{"formula": "tetragonal titanium monoaluminide (TiAl)", "sg": "P4/mmm", "case": "oxygen interstitial, p(O₂) = 1 bar, compound formation neglected", "xc": "PBEsol on rescaled r2SCAN geometries", "remark": "not checked against measurements; run without spin, though r2SCAN would give the crystal moments; beyond the dilute limit, so only a formal value", "log10 of the equilibrium concentration of dissolved O in atoms per host atom at 100 °C": 45.4, "log10 of the equilibrium concentration of dissolved O in atoms per host atom at 400 °C": 23.0, "log10 of the equilibrium concentration of dissolved O in atoms per host atom at 800 °C": 12.8}
{"formula": "cubic elemental rhodium (Rh)", "sg": "Fm3̄m", "case": "one oxygen atom captured by a single vacancy, exposed to H₂O and H₂ at 1 bar each, equilibrium vacancy population, compound formation suppressed", "xc": "DFT-r2SCAN", "remark": "not checked against measurements", "log10 of the equilibrium concentration of dissolved O in atoms per host atom at 100 °C": -50.0, "log10 of the equilibrium concentration of dissolved O in atoms per host atom at 400 °C": -28.2, "log10 of the equilibrium concentration of dissolved O in atoms per host atom at 800 °C": -17.9}